compound & symmetry & theory & hole eff. mass (directional harmonic avg.) [m_0] \\
\hline
B3PAsSb & Cm & r2SCAN & 0.238 \\